{"formula": "SrB2O5H2", "sg": "Cm, #8", "xc": "r2SCAN+rVV10", "calculated E_g [eV]": 4.4}
{"formula": "K3CS3Cl", "sg": "R-3c, #167", "xc": "HSE", "calculated E_g [eV]": 2.8}